Computed values

When the reaction [C4H9S]* + ZnEt2 → Et* + [C4H9S]ZnEt (ZnEt2 = diethylzinc) at a full inhibitor layer of butanethiol (bound by BuSH → C4H9S* + ½ H2; 5.6 per nm²) on clean (100) surface of TiN (1.78 nm² cell, gas at 10 Pa) is calculated with transition-state theory on r²SCAN+rVV10 (remark: not checked against measurements; from a constrained structure, not a true saddle; in the adsorbed product the ligand only bridges to the surface; its electronic state is in doubt; other bonds change too; the products lie above the transition state; the reference layer relaxed to a lower form; the top may be a constrained point on the way into the layer; with estimated vibrations), the lg(r_net / s⁻¹) per site, competing pathways excluded, T = 150 °C is -19.7, the lg(r_net / s⁻¹) per site, competing pathways excluded, T = 250 °C is -15.0 and the lg(r_net / s⁻¹) per site, competing pathways excluded, T = 350 °C is -11.9.
We ran transition-state theory on r²SCAN+rVV10 on the reaction Ru(C6H6)(chd·H)* + H2 → RuH(C6H6)* + chd·H2 on amorphous Al2O3 with 7.2 OH per nm², carrying the product of O-H* + Ru(C6H6)(chd) → O-Ru(C6H6)(chd·H)* (1.11 nm² cell, gas at 10 Pa) (remark: not checked against measurements; a higher saddle may lie on the way; a lower path may exist; one patch of a glass that a learned potential made; the slab has a lower form) and found that its lg(r_net / s⁻¹) per site, competing pathways excluded, T = 150 °C is -9.8, its lg(r_net / s⁻¹) per site, competing pathways excluded, T = 250 °C is -6.4, its lg(r_net / s⁻¹) per site, competing pathways excluded, T = 350 °C is -4.2 and its lg(r_net / s⁻¹) per site, competing pathways excluded, T = 450 °C is -2.6.
We ran transition-state theory on rev-vdW-DF2//r²SCAN+rVV10 on the reaction O-H* + HfCp(OMe)3 → O-Hf(OMe)3* + CpH (HfCp(OMe)3 = (cyclopentadienyl)trimethoxohafnium) on disordered RuO2 layer on Ru(0001), with 3.8 OH per nm² (a model of ruthenium's native oxide) (1.57 nm² cell, gas at 10 Pa) (remark: this method missed its lab check on sticking probabilities; includes a change of the surface's moments; includes a rearrangement of the surface; its electronic state is in doubt; one patch of a glass that a learned potential made; other bonds change too; with estimated vibrations) and found that its lg(r_net / s⁻¹) per site, competing pathways excluded, T = 150 °C is -2.9, its lg(r_net / s⁻¹) per site, competing pathways excluded, T = 250 °C is -0.9, its lg(r_net / s⁻¹) per site, competing pathways excluded, T = 350 °C is -1.8 and its lg(r_net / s⁻¹) per site, competing pathways excluded, T = 450 °C is -2.4.
We ran transition-state theory on rev-vdW-DF2//r²SCAN+rVV10 on the reaction Ru(EtCp)2 → C14H17Ru* + H* (by C-H scission; Ru(EtCp)2 = bis(ethylcyclopentadienyl)ruthenium) at a full inhibitor layer of aniline (bound by aniline → C6H6N* + ½ H2; 2.7 per nm²), less one molecule per cell, on bare W(110) (1.48 nm² cell, gas at 10 Pa) (remark: not checked against measurements; a higher saddle may lie on the way; a spectator ligand has slipped on or left its metal; an unconfirmed saddle; assumes that the H is carried off; with estimated vibrations) and found that its lg(r_net / s⁻¹) per site, competing pathways excluded, T = 150 °C is 3.5, its lg(r_net / s⁻¹) per site, competing pathways excluded, T = 250 °C is 2.6 and its lg(r_net / s⁻¹) per site, competing pathways excluded, T = 350 °C is 1.9.
We ran transition-state theory on rev-vdW-DF2//r²SCAN+rVV10 on the reaction [C4H9S]* + Zr(NMe2)4 → NMe2* + [C4H9S]Zr(NMe2)3 (Zr(NMe2)4 = tetrakis(dimethylamido)zirconium) at a full inhibitor layer of butanethiol (bound by BuSH + OH* → C4H9S* + H2O; 3.0 per nm²) on hydroxylated m-ZrO2(-111) with 4.5 bridging OH/nm² (1.33 nm² cell, gas at 10 Pa) (remark: not checked against measurements; no saddle was found; the adsorbed product is only the whole precursor, with a bridging ligand; the products lie above the transition state; with estimated vibrations) and found that its lg(r_net / s⁻¹) per site, competing pathways excluded, T = 150 °C is -4.8, its lg(r_net / s⁻¹) per site, competing pathways excluded, T = 250 °C is -3.2 and its lg(r_net / s⁻¹) per site, competing pathways excluded, T = 350 °C is -2.1.
We ran transition-state theory on HSE06-D3(BJ)//r²SCAN+rVV10 on the reaction O-[C3H9Si]* + SiH2I2 → O-SiH2I* + [C3H9Si]I at a full inhibitor layer of (dimethylamino)trimethylsilane (bound by SiMe3(NMe2) + H* → SiC3H9* + C2H7N; 2.8 per nm²), less one molecule per cell, on amorphous SiO2 film surface with an areal OH density of 4.1/nm² (1.45 nm² cell, gas at 10 Pa) (remark: not checked against measurements; one patch of a glass that a learned potential made; the slab has a lower form; with estimated vibrations) and found that its lg(r_net / s⁻¹) per site, competing pathways excluded, T = 250 °C is -18.2, its lg(r_net / s⁻¹) per site, competing pathways excluded, T = 400 °C is -14.4 and its lg(r_net / s⁻¹) per site, competing pathways excluded, T = 550 °C is -11.9.
We ran transition-state theory on rev-vdW-DF2//r²SCAN+rVV10 on the reaction Hf(NEtMe)4 → C12H31HfN4* + H* (by C-H scission; Hf(NEtMe)4 = tetrakis(ethylmethylamido)hafnium) on bare TiC(100) (1.21 nm² cell, gas at 10 Pa) (remark: this method missed its lab check on sticking probabilities; crowded by its periodic images; the product can fall back, so it assumes a further step that takes 1 s) and found that its lg(r_net / s⁻¹) per site, competing pathways excluded, T = 150 °C is -1.7, its lg(r_net / s⁻¹) per site, competing pathways excluded, T = 250 °C is -2.4, its lg(r_net / s⁻¹) per site, competing pathways excluded, T = 350 °C is -5.0 and its lg(r_net / s⁻¹) per site, competing pathways excluded, T = 450 °C is -6.9.
We ran transition-state theory on r²SCAN+rVV10 on the reaction [C6H6N]* + AlHMe2 → Me* + [C6H6N]AlHMe (AlHMe2 = hydridodimethylaluminium) at a full inhibitor layer of aniline (bound by aniline → C6H6N* + ½ H2; 5.4 per nm²) on bare Cu(111) surface (1.48 nm² cell, gas at 10 Pa) (remark: not checked against measurements; a lower path may exist; an inhibitor lifts off the surface, over an unknown barrier; from a constrained structure, not a true saddle; includes a rearrangement of the surface; its electronic state is in doubt; the final products' energy is unknown; the top may be a constrained point on the way into the layer; with estimated vibrations) and found that its lg(r_net / s⁻¹) per site, competing pathways excluded, T = 150 °C is -35.5, its lg(r_net / s⁻¹) per site, competing pathways excluded, T = 250 °C is -28.5 and its lg(r_net / s⁻¹) per site, competing pathways excluded, T = 350 °C is -23.7.